DFT results

1. OH-terminated amorphous HfO2 (6.7 OH nm⁻²), tetrakis(dimethylamido)hafnium adsorbed on a full inhibitor layer of butanoic acid (bound by nPrCOOH + OH* → C4H7O2* + H2O; 5.0 per nm²), less one molecule per cell,, 1.19 nm² supercell: transition-state theory on r2SCAN+rVV10 (remark: not checked against measurements; one patch of a glass that a learned potential made; with estimated vibrations) Arrhenius activation energy Ea,des for desorption of the intact molecule, T = 250 °C 0.75 eV, log10 of the prefactor of molecular desorption in s⁻¹ at 250 °C 19.1, common logarithm of k_des in s⁻¹ for the molecularly adsorbed species leaving intact at 150 °C 10.2, common logarithm of k_des in s⁻¹ for the molecularly adsorbed species leaving intact at 250 °C 11.9, common logarithm of k_des in s⁻¹ for the molecularly adsorbed species leaving intact at 350 °C 13.0
2. bare W(110), (cyclopentadienyl)tris(dimethylamido)hafnium adsorbed on a full inhibitor layer of (dimethylamino)dimethyl(octyl)silane (bound by SiMe2(nOct)(NMe2) → SiC11H26N* + CH3*; 1.3 per nm²), less one molecule per cell,, 1.48 nm² cell: transition-state theory on rev-vdW-DF2//r2SCAN+rVV10 (remark: not checked against measurements; the inhibitors move aside, over an unknown barrier; with estimated vibrations) Arrhenius activation energy Ea,des for desorption of the intact molecule, T = 250 °C 1.88 eV, common logarithm of k_des in s⁻¹ for the molecularly adsorbed species leaving intact at 150 °C 1.6, common logarithm of k_des in s⁻¹ for the molecularly adsorbed species leaving intact at 250 °C 5.9, common logarithm of k_des in s⁻¹ for the molecularly adsorbed species leaving intact at 350 °C 8.8
3. (101) surface of α-cristobalite SiO2 with 4.9 single Si-OH groups per nm², methoxo(methyl)bis(methylcyclopentadienyl)hafnium adsorbed, 1.63 nm² supercell: transition-state theory on r2SCAN+rVV10 (remark: not checked against measurements) Arrhenius activation energy Ea,des for desorption of the intact molecule, T = 250 °C 1.03 eV, log10 of the prefactor of molecular desorption in s⁻¹ at 250 °C 19.5, common logarithm of k_des in s⁻¹ for the molecularly adsorbed species leaving intact at 150 °C 7.3, common logarithm of k_des in s⁻¹ for the molecularly adsorbed species leaving intact at 250 °C 9.6, common logarithm of k_des in s⁻¹ for the molecularly adsorbed species leaving intact at 350 °C 11.2, common logarithm of k_des in s⁻¹ for the molecularly adsorbed species leaving intact at 450 °C 12.3